| Compound | Space group | System | Method | Remark | Result |
|---|---|---|---|---|---|
| PdAl2 | Fm-3m | (100) surface, ending in 2 Al over Pd | r2SCAN | - | work function 3.8 eV |
| m-HfO2 | - | W at the Hf position complexed with Sr at the Hf position | HSE06 | the host may rearrange around Sr_Hf–W_Hf(+2); the host may rearrange around Sr_Hf(+2) | binding energy (positive if they attract) (Fermi level at the host's own trapped hole's level) -0.33 eV |
| CaAl2O(BO3)2 | R-3c | Al on Ca's site | r2SCAN with HSE06 band edges | - | zero phonon line (hole capture at charge 0) 5.15 eV; relaxation energy (hole capture at charge 0) 2.18 eV; mean phonon energy (hole capture at charge 0) 61 meV; classical barrier to nonradiative capture (hole capture at charge 0) 1.01 eV; emission peak if radiative (hole capture at charge 0) 2.97 eV; emission width at 300 K (hole capture at charge 0) 0.94 eV |
| monoclinic O5Ti3 | P2/c, monoclinic | - | r2SCAN+U | - | nearest neighbours (Ti–O) 1.83 Å |
| rhombohedral BrHSeTi | R3m, rhombohedral | - | r2SCAN+rVV10 | - | layer strain when freed 0.0 %; layer spacing in the crystal 6.76 Å; shortest contact between layers 3.80 Å |
| triclinic Ge4S3Se | P-1, triclinic | S-site vacancy, 2i, frac. coords. 0.3 0.81 0.85, growth conditions minimizing the defect's E_form | r2SCAN+rVV10 with HSE06 band edges | further charges may be stable | formation energy with Fermi level at valence band top (charge +2) 0.97 eV; formation energy with Fermi level at valence band top (charge +1) 1.47 eV; formation energy with Fermi level at valence band top (charge 0) 1.79 eV; formation energy with Fermi level at valence band top (charge -1) 2.68 eV; formation energy with Fermi level at valence band top (charge -2) 3.47 eV |
| LiScS2 | R-3m | (0001) surface, ending in half a plane of Li over S | r2SCAN | - | outer atoms move out from slab middle (Li) -0.60 Å |
| ZrAuIn | F-43m | Zr vacancy | r2SCAN with HSE06 band edges | - | unpaired electrons (charge 0) 2; unpaired electrons (charge -1) 3; unpaired electrons (charge -2) 2; unpaired electrons (charge -3) 1 |
| Ca2SiS4 | Pnma | La on Ca's site, site 4c at 0.23 0.25 0.48, in the growth that favours it most | r2SCAN with HSE06 band edges | further charges may be stable | formation energy with Fermi level in mid gap 0.36 eV |
| ZrV2Ga4 | I4/mmm | (101) surface, ending in 2 Ga over V | r2SCAN | - | outer atoms move out from slab middle (Ga) 0.00 Å |
| LiBNH5 | Pbca | - | HSE06 | - | calculated layer band gap 5.02 eV |
| KNaS | Pnma | Na vacancy, in the growth that favours it most | r2SCAN with HSE06 band edges | further charges may be stable | formation energy with Fermi level at valence band top (charge 0) 0.93 eV; formation energy with Fermi level at valence band top (charge -1) 1.94 eV |
| monoclinic AgBaScSe3 | P21/m, monoclinic | N at the Se position, 2e (0.54, 0.25, 0.36) | HSE06 | - | transition level above valence band (0/-1) 0.03 eV; transition level below conduction band (0/-1) 1.39 eV |
| LiBa3Ru2O9 | Cmcm | (001) surface, ending in Li over BaO3, from the bulk band edges | HSE06 | - | ionization potential 4.7 eV |
| monoclinic Ga2O4Sr | P21/c, monoclinic | Ga on the Sr site, 4e (0.22, 0.61, 0.23) | HSE06 | - | transition level above valence band (+1/0) 2.73 eV; transition level below conduction band (+1/0) 1.84 eV; transition level above valence band (0/-1) 3.09 eV; transition level below conduction band (0/-1) 1.48 eV |
| tetragonal C2TaTi | P4/mmm, tetragonal | Au as a dilute alloying solute | r2SCAN | it replaces C | heat of solution at saturation 3.67 eV; change of volume 15.4 Å³ per solute atom |